Calculated properties

InAlSb2 [P-4m2], neutral Al-on-In antisite, 32-atom cell, from the pure elements; DFT (LDA) (remark: doubtful: it includes the strain energy of another functional's geometry); formation energy -0.08 eV
TiPt2Se6 [P-3m1], neutral V_Pt, vs. pure elements, 36 atoms/cell; PBE+D3(BJ); formation energy 3.11 eV
orthorhombic PtSi [Pnma], neutral Si-on-Pt antisite, 32-atom cell, Pt-rich; DFT-PBEsol; formation energy 4.49 eV
HfSnS2Se2 [P2/m], neutral V_S, (100) biaxial strain ε = +0.5%, 24-atom cell, relative to the pure elements; DFT (LDA) (remark: doubtful: it includes the strain energy of another functional's geometry); formation energy 1.35 eV
In4Se3S [P3m1], neutral V_S, vs. pure elements, 32 atoms/cell; MACE-MPA-0+D3(BJ) (machine-learned potential); formation energy 2.74 eV
InAl5N6 [R3], neutral Al vacancy (site 2 of 3), 24-atom cell, from the pure elements; DFT (LDA) (remark: doubtful: it includes the strain energy of another functional's geometry); formation energy 9.88 eV
CuAu-ordered GaAlAs2, neutral V_As, vs. pure elements, 32 atoms/cell; DFT (LDA) (remark: doubtful: it includes the strain energy of another functional's geometry); formation energy 4.06 eV
Cd2SeTe [P-4m2], neutral V_Cd, vs. pure elements, 32 atoms/cell; PBE+D3(BJ) (remark: doubtful: it includes the strain energy of another functional's geometry); formation energy 2.22 eV
antimony trisulfide [C2/m], neutral S_Sb (3-fold site), 30-atom cell, Sb-rich growth conditions; PBE+D3 (remark: doubtful: it includes the strain energy of another functional's geometry); formation energy 1.80 eV
Ge11Si [P3m1], neutral Cu_i, 36-atom cell, Ge-rich growth conditions; DFT-PBE (remark: doubtful: it includes the strain energy of another functional's geometry); formation energy 1.67 eV
CdZn5S3Te3 [P3m1], neutral Te_S (site 3 of 3), vs. pure elements, 36 atoms/cell; MACE-MPA-0 (machine-learned potential); formation energy 0.28 eV
Zn6S5Se [Cm], neutral Se_S (site 2 of 5), vs. pure elements, 24 atoms/cell; DFT-PBEsol (remark: doubtful: it includes the strain energy of another functional's geometry); formation energy 0.24 eV
delta3-molybdenum mononitride, neutral V_N (site 2 of 2), 32-atom cell, N-rich growth conditions; PET-MAD-S 1.6 (machine-learned potential); formation energy 2.22 eV
Ga2Al2P3As [Amm2], neutral As vacancy, 32-atom cell, from the pure elements; PET-OMat-S (machine-learned potential); formation energy 3.14 eV
sodium hydrosulfide [P21/m], neutral V_H, vs. pure elements, 36 atoms/cell; DFT (LDA) (remark: doubtful: it includes the strain energy of another functional's geometry); formation energy 1.85 eV
Cd5Se2Te3 [Cm], neutral Cd-on-Te antisite (site 3 of 3), 30-atom cell, from the pure elements; PET-OMat-S (machine-learned potential); formation energy 2.71 eV
HfZr2TiO8 [C222], neutral V_O (next to 1 Ti and 2 Zr), vs. pure elements, 36 atoms/cell; DFT-PBEsol; formation energy 5.97 eV
Hf3ZrO8 [Amm2], neutral O vacancy (site 5 of 6), 24-atom cell, from the pure elements; DFT-PBE; formation energy 6.04 eV
zinc chromite [I41/amd], neutral V_Cr, vs. pure elements, 28 atoms/cell; DFT-PBE; formation energy 4.06 eV
rock salt tantalum carbide, neutral O_i, 32-atom cell, Ta-rich growth conditions; DFT (r2SCAN) (remark: doubtful); formation energy 2.19 eV
BeCd3Zn2S6 [P3m1], neutral Xe_i, vs. pure elements, 36 atoms/cell; MACE-MPA-0 (machine-learned potential); formation energy 3.54 eV
SnGeSeTe [R3m], neutral Cu interstitial, 28-atom cell, from the pure elements; rev-vdW-DF2 (remark: doubtful: it includes the strain energy of another functional's geometry); formation energy 1.51 eV
zinc blende indium phosphide, neutral P_i, 32-atom cell, In-rich growth conditions; DFT-PBEsol; formation energy 3.55 eV
MgNiO2 [C2/m], neutral V_Ni (site 2 of 2), vs. pure elements, 24 atoms/cell; r2SCAN+rVV10 (remark: doubtful: it includes the strain energy of another functional's geometry); formation energy 2.37 eV
CuAu-ordered Ga2PAs [P-4m2], neutral H_i, vs. pure elements, 32 atoms/cell; SevenNet-l3i5 (machine-learned potential); formation energy 0.78 eV
Hf2V2GeSi [P4mm], neutral Ge_Si, vs. pure elements, 24 atoms/cell; DFT-PBEsol; formation energy 0.31 eV
Hf4Zr4C3N5 [P1], neutral V_Hf (site 4 of 4), vs. pure elements, 32 atoms/cell; DFT-PBEsol; formation energy 5.77 eV
quaternary Heusler MnCoNiSn [F-43m], neutral Sn_Co, vs. pure elements, 32 atoms/cell; DFT (LDA) (remark: doubtful: it includes the strain energy of another functional's geometry); formation energy 1.47 eV
Sn4S5Se3 [Pm], neutral V_S (site 5 of 5), vs. pure elements, 24 atoms/cell; SevenNet-l3i5 (machine-learned potential) (remark: doubtful: it includes the strain energy of another functional's geometry); formation energy 1.18 eV
PbSi5C6 [Pm], neutral V_C (site 1 of 6), vs. pure elements, 24 atoms/cell; DFT-PBEsol; formation energy 1.62 eV
Sc2In2AlN5 [R3m], neutral V_Al, vs. pure elements, 40 atoms/cell; PET-OMat-S (machine-learned potential); formation energy 6.69 eV
alpha-NaAlO2 [R-3m], neutral Na vacancy, under +1.2% of biaxial strain in the (0001) plane (on the ordered crystal's own axes), 28-atom cell, from the pure elements; PBE+rVV10L (remark: doubtful: it includes the strain energy of another functional's geometry); formation energy 3.59 eV